First-principles data

intermetallic Sc3Rh4Ga [R-3m], Al_Ga, 1 in 4 | r²SCAN | density of states within about 0.4 eV of the Fermi level: 0.302 states/eV per atom
scandium germanide ScGe [Pnma] | TASK | density of states within about 0.4 eV of the Fermi level: 0.405 states/eV per atom
NbWS3Se [P3m1], Sb substituting for S (site 2 of 6), 1 in 24 | LDA (remark: doubtful: the cells may differ in a second way, such as a distortion that only some of them made, so their differences needn't come from the stated change) | density of states within about 0.4 eV of the Fermi level: 0.471 states/eV per atom
yttrium nickel copper phosphide Y2Ni4CuP3 [P-4m2], Y_Cu (q = 0), 40-atom cell | GGA-PBEsol | density of states within about 0.4 eV of the Fermi level: 0.505 states/eV per atom